Computed values

| Formula | Symmetry | System | Theory | DOS near E_F (about ±0.2 eV) [states/eV per atom] | Strain-induced change in total energy [meV/atom] | Average in-plane stress (σ_xx + σ_yy)/2 (tensile > 0) [GPa] |
|---|---|---|---|---|---|---|
| V₄NiPd | Cmmm, orthorhombic | +3% biaxial strain in the (001) plane | PBEsol | 1.114 | 11.34 | 4.974 |